When In2SeS in P21/m is calculated with PBE+D3(BJ), the hole effective mass (harmonic mean over directions) is 0.271 m_0, the Hill-averaged shear modulus GH is 18.21 GPa, the Hill-averaged Young's modulus is 46.18 GPa and the Poisson's ratio from the Hill-averaged bulk and shear moduli is 0.268.